First-principles data

Within DFT (LDA), ordered Mg0.5Zn0.5SiO3 (I222) is found to have a calculated band gap of 3.83 eV.

Within DFT-PBEsol, the (001) face of α-PbO2-type GeO2 (slab thickness = 4.8 Å) is found to have a calculated band gap of 3.41 eV. Measurements on bulk GeO2 (rutile, P42/mnm) find a band gap of 4.6 eV.

Within PBE0@PBE, the (101) face of ordered Ca2Si0.5Ge0.5 (P4/mmm) (slab thickness = 8.2 Å) is found to have a calculated band gap of 1.92 eV.

Within PBE0, AlN is found to have a calculated band gap of 6.11 eV. In the lab, it shows a band gap of 6.1 eV (direct).